DFT results

Q: What does r2SCAN+rVV10 give for Ba4ZrAs4 [P42/nmc]?
A: The shear modulus is 17 GPa and the Young's modulus is 44 GPa.